{"compound": "Al3InNP2As", "space_group": "Pm", "method": "r²SCAN", "mass density [g cm⁻³]": 3.761, "average nearest-neighbor distance [Å]": 2.197, "a [Å]": 6.155, "unit-cell edge length b [Å]": 3.721, "lattice parameter c [Å]": 6.685, "β (conventional cell) [°]": 91.52}
{"compound": "MgCd₂HgSe₄", "space_group": "I-42m", "method": "r²SCAN", "mass density [g cm⁻³]": 5.609, "average nearest-neighbor distance [Å]": 2.608, "a [Å]": 6.089, "lattice parameter c [Å]": 12.23, "average distance from the Se site to its 4 nearest neighbors [Å]": 2.641}
{"compound": "HfGe2TiO8", "space_group": "Cmm2", "method": "r²SCAN", "mass density [g cm⁻³]": 6.657, "average nearest-neighbor distance [Å]": 1.917, "a [Å]": 6.396, "unit-cell edge length b [Å]": 6.478, "lattice parameter c [Å]": 6.016, "average distance from the Ge site to its 6 nearest neighbors [Å]": 1.911}
{"compound": "YMgB₄", "space_group": "P6/mmm", "system": "2 + 2 superlattice", "method": "r²SCAN", "mass density [g cm⁻³]": 3.993, "average nearest-neighbor distance [Å]": 2.093, "a [Å]": 3.191, "lattice parameter c [Å]": 14.75, "mean bond length at the Y site for 12-fold coordination [Å]": 2.680, "mean bond length at the Mg site for 12-fold coordination [Å]": 2.535}
{"compound": "WTaNbAl₉", "space_group": "Fmm2", "method": "r²SCAN", "mass density [g cm⁻³]": 6.295, "average nearest-neighbor distance [Å]": 2.690, "a [Å]": 5.403, "unit-cell edge length b [Å]": 8.440, "lattice parameter c [Å]": 16.21, "average distance from the W site to its 12 nearest neighbors [Å]": 2.794}
{"compound": "RuPdSi₂", "space_group": "Fm-3m", "method": "r²SCAN", "mass density [g cm⁻³]": 8.293, "average nearest-neighbor distance [Å]": 2.579, "a [Å]": 5.955, "average distance from the Si site to its 8 nearest neighbors [Å]": 2.579}
{"compound": "SrHfF₆", "space_group": "R-3m", "method": "r²SCAN", "mass density [g cm⁻³]": 5.607, "average nearest-neighbor distance [Å]": 2.076, "a [Å]": 7.273, "lattice parameter c [Å]": 7.371, "average distance from the Hf site to its 6 nearest neighbors [Å]": 1.997}
{"compound": "Li₂SnGeSe₃S", "space_group": "Cm", "method": "HSE06", "mass density [g cm⁻³]": 4.082, "average nearest-neighbor distance [Å]": 2.398, "a [Å]": 8.475, "unit-cell edge length b [Å]": 9.584, "lattice parameter c [Å]": 6.094, "β (conventional cell) [°]": 128.8}
{"compound": "Cd₂MgS₂Te", "space_group": "Imm2", "method": "HSE06", "mass density [g cm⁻³]": 4.415, "average nearest-neighbor distance [Å]": 2.538, "a [Å]": 4.286, "unit-cell edge length b [Å]": 12.79, "lattice parameter c [Å]": 6.048, "average distance from the Mg site to its 4 nearest neighbors [Å]": 2.606}
{"compound": "Ni4N", "space_group": "Pm-3m", "system": "-1.2% biaxial strain in the (001) plane", "method": "r²SCAN", "mass density [g cm⁻³]": 8.344, "average nearest-neighbor distance [Å]": 1.982, "shortest Ni–X distance (X in the first shell) [Å]": 1.823, "longest Ni–neighbour distance in the first coordination sphere [Å]": 2.606, "strain along the (001) plane normal [%]": 0.868}
{"compound": "Na₂SrCdCl₆", "space_group": "Fm-3m", "method": "r²SCAN", "mass density [g cm⁻³]": 2.435, "average nearest-neighbor distance [Å]": 2.856, "a [Å]": 10.78, "average distance from the Na site to its 12 nearest neighbors [Å]": 3.811}
{"compound": "CdAlSbTe", "space_group": "R3m", "method": "r²SCAN", "mass density [g cm⁻³]": 5.037, "average nearest-neighbor distance [Å]": 2.700, "a [Å]": 4.466, "lattice parameter c [Å]": 22.27, "average distance from the Sb site to its 4 nearest neighbors [Å]": 2.723}
{"compound": "YCN₂F", "space_group": "Cmcm", "method": "r²SCAN", "mass density [g cm⁻³]": 4.180, "average nearest-neighbor distance [Å]": 1.637, "a [Å]": 3.490, "unit-cell edge length b [Å]": 9.063, "lattice parameter c [Å]": 7.431, "average distance from the Y site to its 9 nearest neighbors [Å]": 2.512}
{"compound": "Tl₄AgBr₃I₂", "space_group": "C2/m", "method": "r²SCAN", "mass density [g cm⁻³]": 6.421, "average nearest-neighbor distance [Å]": 3.085, "a [Å]": 16.50, "unit-cell edge length b [Å]": 4.635, "lattice parameter c [Å]": 11.56, "β (conventional cell) [°]": 123.9}
{"compound": "CoSiN₂", "space_group": "P6₃/mmc", "method": "r²SCAN", "mass density [g cm⁻³]": 5.034, "average nearest-neighbor distance [Å]": 1.784, "a [Å]": 2.821, "lattice parameter c [Å]": 11.01, "average distance from the Si site to its 2 nearest neighbors [Å]": 1.739}
{"compound": "MgCd₃S₂Se₂", "space_group": "R3m", "method": "HSE06", "mass density [g cm⁻³]": 4.569, "average nearest-neighbor distance [Å]": 2.549, "a [Å]": 4.220, "lattice parameter c [Å]": 41.26, "mean first-shell distance at the Mg site [Å]": 2.446}